Computed values

| Compound | Space group | System | Theory | Remark | Result |
|---|---|---|---|---|---|
| an extra Li atom in amorphous Si4O5N2 | - | charge 0, mean over cells' lowest sites | PBEsol on r2SCAN geometries | not checked against measurements; a learned potential made the glass; charge or spin leaves the guest in some cells | solution energy relative to bulk Li -0.75 eV; solution energy relative to a free Li atom -2.43 eV |
| bond-switching model of amorphous SiO₂ at normal density | - | one triplet O2 molecule, at one cell's lowest site, centred 3.25 Å from the nearest atom of the undisturbed glass, closest contact O to O 3.19 Å | r2SCAN on r2SCAN+rVV10 geometries | not checked against measurements; the glass is a bond-switching model; the search can miss sites where the gas takes an electron or reacts | solution energy (relative to the free gas, negative if bound) -0.11 eV |
| WSi₂ | I4/mmm, No. 139 | Au dopant on a W site (Au_W), rich limits set by the pure elements or spontaneous vacancies, ignoring other compounds | DFT (r2SCAN) | not checked against measurements; may not be converged with the cell's size | Au impurity formation energy in the W-rich limit, referenced to bulk Au 4.18 eV; Au impurity formation energy in the Si-rich limit, referenced to bulk Au 3.25 eV |
| an extra La atom in amorphous SiBCN with 8% H | - | charge +3, Fermi level at mid-gap, mean over cells' lowest sites | r2SCAN+rVV10 on r2SCAN geometries | not checked against measurements; the glass is a bond-switching model; the guest binds to a flaw of the glass in some cells; the glass settled further in some cells | solution energy relative to bulk La -2.13 eV; solution energy relative to a free La atom -6.35 eV |